First-principles data

## HF-induced Si–H bond breaking in the SiGe model cluster Si(GeH3)F2–H in water, 3 extra explicit H2O, [etchant] = 1 M, associative pathway
ωB97M-V/SMD//B3LYP-D4 results
remark: this method missed its lab check
ΔG‡(25 °C, largest rise from reactants or any earlier minimum): 56.1 kJ mol⁻¹
log10 k (Eyring, per bond, k in s⁻¹, 25 °C, 1 M etchant): 3.0
Eyring log(k2/M⁻¹ s⁻¹) per bond at 25 °C and infinite dilution: 3.0

## oxidation of the Ge–H bond in the Ge cluster model GeH(GeH3)2-H by H2O2 in aqueous solution, etchant conc. 1 M, single-step oxidation, 2 added explicit H₂O
r²SCAN-D4/SMD//B3LYP-D4 results
remark: this method missed its lab check; B3LYP-D4 and ωB97M-V disagree, so the saddle may be misplaced; ωB97M-V's barriers for Ge and SiGe are far above those from measured etch rates
ΔG‡(25 °C, largest rise from reactants or any earlier minimum): 85.9 kJ mol⁻¹
log10 k (Eyring, per bond, k in s⁻¹, 25 °C, 1 M etchant): -2.3

## H3PO4-facilitated splitting of the Si–N linkage of Si(OH)2F-NHSiH3 (a molecular model of silicon nitride) by water in aqueous media, 3 extra explicit H2O, [etchant] = 1 M, associative pathway
ωB97M-V/C-PCM//B3LYP-D4 results
remark: this method missed its lab check; ωB97M-V's Si-N barriers are far below those from measured etch rates
ΔG‡(25 °C, largest rise from reactants or any earlier minimum): 42.7 kJ mol⁻¹
log10 k (Eyring, per bond, k in s⁻¹, 25 °C, 1 M etchant): 5.3

## the aqueous cleavage of the Si-H bond of SiH2(SiH3)-H (a cluster model of silicon) by OH⁻, 3 further explicit waters, etchant at 1 mol/L, an alternative to the lowest path found, associative path
r²SCAN-D4/SMD//B3LYP-D4 results
remark: this method missed its lab check
ΔG‡(25 °C, largest rise from reactants or any earlier minimum): 66.7 kJ mol⁻¹

## aqueous cleavage of the Si-O bond of Si(OH)-O at a corner of the cage Si4O6, whose other corners bear H (a cluster model of SiO2) by OH⁻, microsolvated by 3 extra waters, 1 mol/L etchant, associative route, not the most favorable path found
PBE0-D3(BJ)/SMD//B3LYP-D4 results
remark: this method missed its lab check
ΔG‡(25 °C, largest rise from reactants or any earlier minimum): 68.3 kJ mol⁻¹

## the aqueous cleavage of the Si-H bond of Si(SiH3)(CH3)(OH)-H (a cluster model of silicon with carbon) by HF, 3 further explicit waters, etchant at 1 mol/L, associative path
ωB97M-V/SMD//B3LYP-D4 results
remark: this method missed its lab check
ΔG‡(25 °C, largest rise from reactants or any earlier minimum): 71.0 kJ mol⁻¹
log10 k (Eyring, per bond, k in s⁻¹, 25 °C, 1 M etchant): 0.4
Eyring log(k2/M⁻¹ s⁻¹) per bond at 25 °C and infinite dilution: 0.4

## the aqueous cleavage of the Si-Si bond of SiH2-Si on an edge of a ten-atom cage cut from silicon and capped with H, as on a (100) face (a cluster model of silicon) by HF, 3 further explicit waters, etchant at 1 mol/L, direct path with no adduct
LC-ωPBE-D3(BJ)/SMD//B3LYP-D4 results
remark: this method missed its lab check
ΔG‡(25 °C, largest rise from reactants or any earlier minimum): 121.1 kJ mol⁻¹
log10 k (Eyring, per bond, k in s⁻¹, 25 °C, 1 M etchant): -8.4

## attack by two HF(aq) on the SiN_x model cluster Si(NH2)3-N(SiH3)2 with rupture of the Si–N bond, associative route in 1 M pre-associated etchant with 3 extra explicit solvent waters
ωB97M-V/SMD//B3LYP-D4 results
remark: this method missed its lab check; probably overstates the barrier, as another protonated group would leave first; another path, with a much lower barrier, may be taken instead; ωB97M-V's Si-N barriers are far below those from measured etch rates
ΔG‡(25 °C, largest rise from reactants or any earlier minimum): 79.6 kJ mol⁻¹
common logarithm of the transition-state theory (TST) rate per bond per second with 1 molar pre-associated etchant at 25 °C: -1.2

## H3PO4-induced Ge-H cleavage in GeH(GeH3)2-H (Ge cluster model, aqueous), direct reaction in 1 M etchant without forming an adduct, 3 extra explicit solvent waters
ωB97M-V/SMD//B3LYP-D4 results
remark: this method missed its lab check; ωB97M-V's barriers for Ge and SiGe are far above those from measured etch rates
ΔG‡(25 °C, largest rise from reactants or any earlier minimum): 150.6 kJ mol⁻¹
log10 k (Eyring, per bond, k in s⁻¹, 25 °C, 1 M etchant): -13.6
Eyring log(k2/M⁻¹ s⁻¹) per bond at 25 °C and infinite dilution: -13.6

## aqueous cleavage of the Si-Si bond of SiH2(OH)-SiH2PH2 (a cluster model of phosphorus-doped silicon) by water, microsolvated by 3 additional waters, in pure water, associative channel, not the lowest located
PBE0-D3(BJ)/SMD//B3LYP-D4 results
remark: this method missed its lab check
ΔG‡(25 °C, largest rise from reactants or any earlier minimum): 99.4 kJ mol⁻¹

## HCl-mediated Al–Sb bond scission in the AlSb model cluster Al(OH)2(H2O)-SbH2 in water, alternative to the most favorable pathway found, direct with no intermediate adduct, 3 additional explicit H₂O, 1 M preformed etchant complex
ωB97M-V/C-PCM//B3LYP-D4 results
remark: this method missed its lab check; the metal has fewer neighbors than in many solids, so may react far more easily than its film; the metal may hold too few waters; ωB97M-V's barriers on metals are below measured ones
ΔG‡(25 °C, largest rise from reactants or any earlier minimum): 69.7 kJ mol⁻¹

## the aqueous cleavage of the Si-F bond of Si(OH)F2-F by OH⁻, 3 further explicit waters, etchant at 1 mol/L, an alternative to the lowest path found, associative path
LC-ωPBE-D3(BJ)/SMD//B3LYP-D4 results
remark: this method missed its lab check
ΔG‡(25 °C, largest rise from reactants or any earlier minimum): 48.7 kJ mol⁻¹

## aqueous cleavage of the B-O bond of B(OH)2-OSi(OH)3 (a cluster model of borosilicate glass) by HF with H3PO4, associative route in 1 M pre-associated etchant with 3 extra explicit solvent waters
ωB97M-V/C-PCM//B3LYP-D4 results
remark: this method missed its lab check
ΔG‡(25 °C, largest rise from reactants or any earlier minimum): 56.9 kJ mol⁻¹
common logarithm of the transition-state theory (TST) rate per bond per second with 1 molar pre-associated etchant at 25 °C: 2.8

## aqueous cleavage of the Si-O bond of Si(OH)2(O⁻)-OSiH3 (a cluster model of SiO2 in an alkali) by H3PO4, 3 extra explicit H2O, [etchant] = 1 M, associative pathway
r²SCAN-D4/SMD//B3LYP-D4 results
remark: this method missed its lab check
ΔG‡(25 °C, largest rise from reactants or any earlier minimum): 63.6 kJ mol⁻¹
log10 k (Eyring, per bond, k in s⁻¹, 25 °C, 1 M etchant): 1.7

## aqueous cleavage of the Si-O bond of Si(CH2SiH3)(OH)2-OSiH3 (a cluster model of a low-k film or a silane's monolayer) by OH⁻, 3 extra explicit H2O, [etchant] = 1 M, associative pathway
LC-ωPBE-D3(BJ)/SMD//B3LYP-D4 results
remark: this method missed its lab check
ΔG‡(25 °C, largest rise from reactants or any earlier minimum): 69.5 kJ mol⁻¹
log10 k (Eyring, per bond, k in s⁻¹, 25 °C, 1 M etchant): 0.6

## Si–O bond cleavage in Si(OH)F2-OSiH3 (a cluster model of SiO2) by H2F3⁻ in aqueous solution, microsolvated by 3 extra waters, 1 mol/L etchant, associative route, not the most favorable path found
ωB97M-V/C-PCM//B3LYP-D4 results
remark: this method missed its lab check
ΔG‡(25 °C, largest rise from reactants or any earlier minimum): 31.7 kJ mol⁻¹

## aqueous cleavage of the Ge-Si bond of Ge(OSiH3)3-SiH3 (a cluster model of SiGe under its native oxide) by F⁻, microsolvated by 3 extra waters, 1 mol/L etchant, associative route, not the most favorable path found
PBE0-D3(BJ)/SMD//B3LYP-D4 results
remark: this method missed its lab check; rough, as a constrained structure stands in for a saddle; ωB97M-V's barriers for Ge and SiGe are far above those from measured etch rates
ΔG‡(25 °C, largest rise from reactants or any earlier minimum): 169.5 kJ mol⁻¹

## reaction SiH2(SiH3)-SiH3 + HF2⁻ (Si-Si cleavage, aqueous, Si cluster model), 3 extra explicit H2O, [etchant] = 1 M, associative pathway
ωB97M-V/SMD//B3LYP-D4 results
remark: this method missed its lab check; rough, as its top isn't a saddle
ΔG‡(25 °C, largest rise from reactants or any earlier minimum): 104.5 kJ mol⁻¹
log10 k (Eyring, per bond, k in s⁻¹, 25 °C, 1 M etchant): -5.5
Eyring log(k2/M⁻¹ s⁻¹) per bond at 25 °C and infinite dilution: -5.5

## reaction Si(OH)3-SiH3 + OH⁻ (Si-Si cleavage, aqueous, Si cluster model), 1 further explicit water, etchant at 1 mol/L, associative path
r²SCAN-D4/SMD//B3LYP-D4 results
remark: this method missed its lab check; with so few waters the separated reactants lie too high, so the etchant seems too reactive
ΔG‡(25 °C, largest rise from reactants or any earlier minimum): 48.2 kJ mol⁻¹
log10 k (Eyring, per bond, k in s⁻¹, 25 °C, 1 M etchant): 4.3

## cleavage of the Si–N bond of the silicon nitride cluster model SiH(OH)2-NHSiH3 by HF in aqueous solution, 3 extra explicit H2O, [etchant] = 1 M, associative pathway
DLPNO-CCSD(T)/CBS//B3LYP-D4 plus ωB97M-V/SMD solvation results
remark: this method missed its lab check; ωB97M-V's Si-N barriers are far below those from measured etch rates
ΔG‡(25 °C, largest rise from reactants or any earlier minimum): 55.9 kJ mol⁻¹
log10 k (Eyring, per bond, k in s⁻¹, 25 °C, 1 M etchant): 3.0

## aqueous Si(SiH3)3–Cl + F⁻ reaction (Si–Cl scission, cluster model of Si after halogen etching), 1 further explicit water, etchant at 1 mol/L, associative path
r²SCAN-D4/SMD//B3LYP-D4 results
remark: this method missed its lab check; rough, as its top isn't a saddle; with so few waters the separated reactants lie too high, so the etchant seems too reactive
ΔG‡(25 °C, largest rise from reactants or any earlier minimum): 39.3 kJ mol⁻¹
log10 k (Eyring, per bond, k in s⁻¹, 25 °C, 1 M etchant): 5.9

## splitting of the B–O bond of BF2-OSi(OH)3 (a molecular model of borosilicate glass) on reaction with H3PO4 in water, 3 extra explicit H2O, [etchant] = 1 M, associative pathway
ωB97M-V/C-PCM//B3LYP-D4 results
remark: this method missed its lab check; rough, as its top isn't a saddle
ΔG‡(25 °C, largest rise from reactants or any earlier minimum): 77.3 kJ mol⁻¹
log10 k (Eyring, per bond, k in s⁻¹, 25 °C, 1 M etchant): -0.8

## oxidation of the Ge-Si bond in the SiGe cluster model Ge(OH)2F-SiH3 by aqueous peracetic acid, extra explicit H2O: 3, etchant: 1 mol/L, reaction type: multistep oxidation
ωB97M-V/SMD//B3LYP-D4 results
remark: this method missed its lab check; a lower path may exist; ωB97M-V's barriers for Ge and SiGe are far above those from measured etch rates
ΔG‡(25 °C, largest rise from reactants or any earlier minimum): 75.4 kJ mol⁻¹
log10 k (Eyring, per bond, k in s⁻¹, 25 °C, 1 M etchant): -0.4
Eyring log(k2/M⁻¹ s⁻¹) per bond at 25 °C and infinite dilution: -0.4

## the aqueous oxidation of the Si-Si bond of Si(AsH2)(SiH3)(OH)-SiH3 (a cluster model of silicon with arsenic) by peracetic acid, 3 further explicit waters, etchant at 1 mol/L, multistep oxidation
ωB97M-V/C-PCM//B3LYP-D4 results
remark: this method missed its lab check
ΔG‡(25 °C, largest rise from reactants or any earlier minimum): 92.5 kJ mol⁻¹
log10 k (Eyring, per bond, k in s⁻¹, 25 °C, 1 M etchant): -3.4

## the aqueous cleavage of the Si-N bond of Si(NHSiH3)(OH)2-NHSiH3 (a cluster model of silicon nitride) by OH⁻, 3 further explicit waters, etchant at 1 mol/L, an alternative to the lowest path found, associative path
ωB97M-V/SMD//B3LYP-D4 results
remark: this method missed its lab check; ωB97M-V's Si-N barriers are far below those from measured etch rates
ΔG‡(25 °C, largest rise from reactants or any earlier minimum): 69.1 kJ mol⁻¹

## the aqueous oxidation of the Si-H bond of SiH(SiH3)2-H (a cluster model of silicon) by Br2, 3 further explicit waters, etchant at 1 mol/L, one-step oxidation
ωB97M-V/SMD//B3LYP-D4 results
remark: this method missed its lab check; rough, as its top isn't a saddle
ΔG‡(25 °C, largest rise from reactants or any earlier minimum): 42.7 kJ mol⁻¹
log10 k (Eyring, per bond, k in s⁻¹, 25 °C, 1 M etchant): 5.3
Eyring log(k2/M⁻¹ s⁻¹) per bond at 25 °C and infinite dilution: 5.3

## Si-N bond breaking by HF(aq) in a cluster model of polysilazane or H-rich silicon nitride (SiH2(NH2)-NHSiH3), 3 extra explicit H2O, [etchant] = 1 M, associative pathway
DLPNO-CCSD(T)/CBS//B3LYP-D4 plus ωB97M-V/SMD solvation results
remark: this method missed its lab check; probably overstates the barrier, as another protonated group would leave first; ωB97M-V's Si-N barriers are far below those from measured etch rates
ΔG‡(25 °C, largest rise from reactants or any earlier minimum): 70.7 kJ mol⁻¹
log10 k (Eyring, per bond, k in s⁻¹, 25 °C, 1 M etchant): 0.4

## aqueous cleavage of the Si-N bond of Si(NH2)2F-NHSiH3 (a cluster model of silicon nitride) by H2O2 (keeping its O-O bond), microsolvated by 3 extra waters, 1 mol/L etchant, associative route, not the most favorable path found
r²SCAN-D4/SMD//B3LYP-D4 results
remark: this method missed its lab check; a structure keeps a stray imaginary mode; ωB97M-V's Si-N barriers are far below those from measured etch rates
ΔG‡(25 °C, largest rise from reactants or any earlier minimum): 40.0 kJ mol⁻¹

## reaction in which the F⁻ anion splits the Si–O bond of Si(OH)3–OGa(OH)2(H2O) (a cluster model of gallium silicate) in water, 3 extra explicit H2O, [etchant] = 1 M, associative pathway
r²SCAN-D4/SMD//B3LYP-D4 results
remark: this method missed its lab check; a lower path may exist; the metal has fewer neighbors than in many solids, so may react far more easily than its film; the metal may hold too few waters; forms with a further bridge, which can be much lower, were left out
ΔG‡(25 °C, largest rise from reactants or any earlier minimum): 72.8 kJ mol⁻¹
log10 k (Eyring, per bond, k in s⁻¹, 25 °C, 1 M etchant): 0.0

## aqueous cleavage of the Si-O bond of Si(OH)-O at a corner of the cage Si4O6, whose other corners bear H (a cluster model of SiO2) by HF with H3O⁺, associative route in 1 M pre-associated etchant with 3 extra explicit solvent waters
r²SCAN-D4/SMD//B3LYP-D4 results
remark: this method missed its lab check
ΔG‡(25 °C, largest rise from reactants or any earlier minimum): 44.4 kJ mol⁻¹
common logarithm of the transition-state theory (TST) rate per bond per second with 1 molar pre-associated etchant at 25 °C: 5.0

## aqueous-phase H3PO4-mediated hydrolysis of the Si–N linkage in hydrogen-rich nitride or polysilazane modeled as the SiH3-NHSiH3 cluster, 3 extra explicit H2O, [etchant] = 1 M, associative pathway
r²SCAN-D4/SMD//B3LYP-D4 results
remark: this method missed its lab check; ωB97M-V's Si-N barriers are far below those from measured etch rates
ΔG‡(25 °C, largest rise from reactants or any earlier minimum): 51.0 kJ mol⁻¹
log10 k (Eyring, per bond, k in s⁻¹, 25 °C, 1 M etchant): 3.9

## Ge–O bond cleavage in Ge(OH)3-OGeH3 (a cluster model of GeO2) by HF2⁻ in aqueous solution, 3 extra explicit H2O, [etchant] = 1 M, associative pathway
LC-ωPBE-D3(BJ)/SMD//B3LYP-D4 results
remark: this method missed its lab check
ΔG‡(25 °C, largest rise from reactants or any earlier minimum): 46.2 kJ mol⁻¹
log10 k (Eyring, per bond, k in s⁻¹, 25 °C, 1 M etchant): 4.7